DFT results

Ca₃Au₈Al₃ in C2/m was studied in r2SCAN, where its unscreened plasma frequency equals 4.20 eV, its RMS Fermi velocity equals 6.06 ×10⁵ m/s, its ρ0 × λ equals 18.3 ×10⁻¹⁶ Ω m², its lowest free-carrier plasma energy equals 3.50 eV, its maximum plasma energy ħω_p equals 5.05 eV and its ρ0λ along the best axis equals 13.3 ×10⁻¹⁶ Ω m².

Within r2SCAN, HfVNi₂Cu₂Al₂ in P-4m2 is found to have an unscreened plasma frequency of 2.78 eV, an RMS Fermi velocity of 3.71 ×10⁵ m/s, a ρ0 × λ of 24.7 ×10⁻¹⁶ Ω m², a lowest free-carrier plasma energy of 2.54 eV, a maximum plasma energy ħω_p of 2.90 eV and a ρ0λ along the best axis of 23.1 ×10⁻¹⁶ Ω m².

Within r2SCAN, Ca₈In₂Bi in C2/m is found to have an unscreened plasma frequency of 1.97 eV, an RMS Fermi velocity of 3.07 ×10⁵ m/s, a ρ0 × λ of 41.4 ×10⁻¹⁶ Ω m², a lowest free-carrier plasma energy of 1.80 eV, a maximum plasma energy ħω_p of 2.18 eV and a ρ0λ along the best axis of 35.8 ×10⁻¹⁶ Ω m².

Within r2SCAN, Ca₂AgGa₂ in C2/m is found to have an unscreened plasma frequency of 2.97 eV, an RMS Fermi velocity of 3.96 ×10⁵ m/s, a ρ0 × λ of 24.1 ×10⁻¹⁶ Ω m², a lowest free-carrier plasma energy of 2.31 eV, a maximum plasma energy ħω_p of 3.60 eV and a ρ0λ along the best axis of 17.2 ×10⁻¹⁶ Ω m².